We ran r2SCAN on Fe2S3 in P-4 and found that its net moment is 0.0 μB/atom.